DFT results

| Crystal | Symmetry | Case | Theory | Volume [A^3/atom] |
|---|---|---|---|---|
| tetragonal AlFeMnMo | P4mm | +3.6% biaxial strain parallel to (100) | DFT (LDA) | 12.5 |
| orthorhombic CuNb<sub>11</sub> | Immm | - | r²SCAN+rVV10 | 17.4 |
| cubic MgRu<sub>2</sub>V | Fm-3m | at 10 GPa | PET-MAD-S 1.6 (machine-learned potential) | 13.1 |
| orthorhombic TlK<sub>2</sub>PO<sub>4</sub> | Imm2 | - | DFT-PBEsol | 17.1 |